Simulation summary

formula & system & method & remark & result \\
\hline
HfCp2Me2 adsorbed on bare RuO2(110) & coverage 0.85 per nm², intact & r²SCAN+rVV10 & the slab's magnetism is unchecked; the slab's magnetism is probably much exaggerated; at best metastable, as a reacted form is lower in r2SCAN+rVV10 & deformation energy of the surface 0.17 eV; molecular deformation energy on adsorption 0.38 eV; E$_{int}$ between the deformed adsorbate and surface -2.80 eV; non-local van der Waals contribution to the adsorption energy -0.80 eV \\
the gas-phase dissociative ionization e⁻ + GeMe → Ge⁺ + CH3 + 2 e⁻ & - & PBE0-D3(BJ)//ωB97X-D3(BJ) & not checked against measurements & thermochemical threshold at 0 K 10.42 eV \\
an O vacancy in amorphous In-Zn oxide (In:Zn = 5:1) & mean over samples, Fermi level at the conduction band minimum, against ½O2 & DD-PBE0 & a learned potential made the glass; not checked against measurements & sum of the lowest formation energy and the long-range migration barrier, charge +2 2.78 eV \\
layered hexagonal AlN doped with 50 cat% Sc, held flat & stress-free, one quasi-random Al24Sc24N48 cell & r²SCAN+rVV10 & - & effective coordination number (ECN) of Al 4.5; mean bond length of aluminum atoms 1.988 Å; effective coordination number (ECN) of Sc 4.8; mean bond length of scandium atoms 2.126 Å; effective coordination number (ECN) of N 4.6; mean bond length of nitrogen atoms 2.049 Å \\